Simulation summary

We ran r2SCAN on HSE06 geometries on a zirconium–yttrium defect pair (Zr_Al–Y_Al) in wurtzite AlN (charge -1, spin 1, about Cs symmetry, nucleus: Zr with 5 N at 2.10 to 2.79 Å, part of the defect and with the most spin) (remark: hardly checked against measurements for such a metal; sensitive to the k-mesh; the orbital term is left out, and may be large; the isotropic part lacks core polarization; in a test radical the isotropic part was over 25% off the all-electron value) and found that its Zr-91 spin-dipolar hyperfine constant A_dip (A∥ = A_iso + 2A_dip) is -6.66 MHz. When diffusion of the pair of substitutional Si and a vacancy on Rh sites along the Σ3 (111)[1-10] symmetric tilt grain boundary in CsCl-type RhAl is calculated with r2SCAN (remark: not checked against measurements; a path might leave an antisite behind), the migration energy along [1-10] is 2.12 eV, the migration energy along [11-2] is 2.12 eV, the lowest-direction migration energy relative to bulk is -1.42 eV and the migration barrier in the easiest direction minus the bulk's, plus the segregation energy is -4.40 eV.